Computed values

When silver solute at the Σ3[1-10](112) symmetrical tilt grain boundary in body-centered cubic molybdenum (one solute atom per 0.73 nm²) is calculated with r2SCAN meta-GGA (remark: not checked against measurements), the energy change on moving the solute from a substitutional site in bulk Mo to the free-surface site where cleavage leaves it is -1.84 eV.
We ran a collision-limit estimate on CCSD(T)//PBE0-D3(BJ) on the gas-phase reaction Ti(NMe2)(OH)3 → Ti(OH)3 + NMe2 (remark: not checked against measurements) and found that its common logarithm of an upper bound on the high-pressure-limit rate constant in s⁻¹ at 200 °C is -14.6, its common logarithm of an upper bound on the high-pressure-limit rate constant in s⁻¹ at 300 °C is -8.8 and its common logarithm of an upper bound on the high-pressure-limit rate constant in s⁻¹ at 400 °C is -4.7.
We ran RPBE//rev-vdW-DF2 on the surface reaction between Al(CH3)3* and RuOF4* giving Al(CH3)3F* and RuOF3* on ruthenium (0001) (remark: only an estimate, as no saddle converged; the top lies below the separated reactants or products) and found that its energy barrier measured from the isolated adsorbed reactants is -0.27 eV.
When a Ga atom (bonded to 4 O; 3.55 Å from the defect) at an O vacancy holding one H (charge +1; as H on metal; the missing O was bonded to 1 Ga and 3 Zn; nearest metals Zn at 1.8 Å, Zn at 1.9 Å, Zn at 2.6 Å, Ga at 3.0 Å and In at 3.4 Å) in amorphous InGaZnO4 is calculated with HSE06 on r2SCAN geometries (remark: such values missed their lab check; a learned potential made the glass), the ⁷¹Ga quadrupole coupling C_Q (eQV_zz/h) is 19.5 MHz.